DFT results

Formula, Symmetry, System, Functional, Remark, Result
PtNi4Cu4, I4/mmm, -, DFT-PBEsol, without LO-TO splitting, highest phonon wavenumber at q = 0 (without LO–TO splitting) 263 1/cm
rhombohedral Al1 Sc3 Zn8, R3m, "Sn atom occupying an Al lattice site (Sn_Al), 1 in every 4 substituted", DFT (r2SCAN), -, ΔE_sub 0.3 eV
Cu1 Ir1 S2, -, "(11-20) thin film, thickness ≈ 14 Å, indices referred to the ordered cell, Ti substituted for the outermost Ir", DFT-PBEsol, -, mean distance to the closest neighbouring atom 2.183 Å; out-of-plane distance between the outermost atoms 12.48 Å; separation between a replacement atom and the closest atom in the rest of the thin film 2.256 Å
monoclinic Mg2 Rh4 Si3 Sn1 Y2, Cm, -, DFT (r2SCAN), -, mean interatomic distance between tin and its 4 nearest neighbouring atoms 2.687 Å; mean interatomic distance between silicon and its 4 nearest neighbouring atoms 2.467 Å